* SnPb3Se2Te2 (space group C2/m, No. 12), (100) slab, 7.2 Å thick film: PBEsol mean nearest-neighbor separation 2.937 Å, z_max − z_min of the slab's atomic positions 6.117 Å, minimum nearest-neighbour distance 2.892 Å
* PtBi2 (space group P31m), (10-10) surface, 11.6 Å film: PBE mean nearest-neighbor separation 2.761 Å, z_max − z_min of the slab's atomic positions 10.86 Å, minimum nearest-neighbour distance 2.735 Å
* TaGa2Al (space group I-4m2, No. 119), (100) slab, 3.8 Å thick film: PBEsol mean nearest-neighbor separation 2.648 Å, z_max − z_min of the slab's atomic positions 2.434 Å, minimum nearest-neighbour distance 2.635 Å
* GeTe, (11-20)-oriented slab, about 13 Å thick, with tin in place of the outermost germanium: PBE mean nearest-neighbor separation 2.880 Å, vertical distance between the top and bottom atoms 10.95 Å, substituent–host nearest-neighbor distance in the film 2.960 Å
* ZrTiSi2 (space group Pmc2_1, No. 26), (010) slab, 15.4 Å thick film: PBEsol mean nearest-neighbor separation 2.512 Å, z_max − z_min of the slab's atomic positions 14.37 Å, minimum nearest-neighbour distance 2.372 Å
* Cd5SeTe4 (space group R3m, No. 160), (010) slab, 6.8 Å thick film: PBEsol mean nearest-neighbor separation 2.710 Å, z_max − z_min of the slab's atomic positions 4.998 Å, minimum nearest-neighbour distance 2.572 Å
* Mo3Ru3Co (space group R3m), (11-20) surface, 4.0 Å film: PBEsol mean nearest-neighbor separation 2.433 Å, z_max − z_min of the slab's atomic positions 2.446 Å, minimum nearest-neighbour distance 2.149 Å
* NbW2CN2 (space group P-6m2, No. 187), (11-20) slab, 4.3 Å thick film: LDA mean nearest-neighbor separation 2.066 Å, z_max − z_min of the slab's atomic positions 2.776 Å, minimum nearest-neighbour distance 2.022 Å